Computed values

When a Si atom (in a molecule with no bond to the surface; bonded to N and 3 C) of intact adsorbed SiMe3(NMe2) on (101) surface of α-cristobalite SiO2 with a single-silanol density of 4.9 nm⁻² (at a coverage of 0.61/nm²) is calculated with r2SCAN on r2SCAN+rVV10 geometries, the ground-state QTAIM charge of Si is 2.85 e, the Bader charge on Si in the core-hole state, including the charge of the hole is 2.06 e and the increase in the adsorbate's Bader electron population with the core hole (an overestimate of the charge transfer) is 0.06.
When a surface Si atom (bonded to O and Si, and to F and Cl of the adsorbate; 0.6 Å above the adsorbate-free surface's top heavy atom) beside reacted ClF3 (split into Cl (on Si) and 3 × F (on Si)) on Si(100)-(2×1) slab with one OH at the same end of every dimer in a row and one H at the opposite end (at a coverage of 0.85/nm²) is calculated with r2SCAN on r2SCAN+rVV10 geometries (remark: other products may be lower), the ground-state QTAIM charge of Si is 2.21 e and the Bader charge on Si in the core-hole state, including the charge of the hole is 1.91 e.
We ran r2SCAN on r2SCAN+rVV10 geometries on a surface Si atom (bonded to 3 Co and 3 Si, and to N of the adsorbate; 0.1 Å below the adsorbate-free surface's top heavy atom) beside intact adsorbed NH2 on bare CoSi2(111) slab whose topmost trilayer is Si–Co–Si (at a coverage of 0.91/nm²) and found that its ground-state QTAIM charge of Si is 1.13 e and its Bader charge on Si in the core-hole state, including the charge of the hole is 0.27 e.
When an Al–vacancy defect pair (Al_Si–V_N) in beta-trisilicon tetranitride (space group P6_3/m, no. 176) (charge +2, on the N site with 3 Si at 1.73 Å, atom: Si with 3 N at 1.66 Å, 2.4 Å from the defect) is calculated with DFT (r2SCAN), the Si Bader charge q (ground state) is 2.96 e and the Si Bader charge variation ΔQ with respect to the perfect lattice is -0.12 e.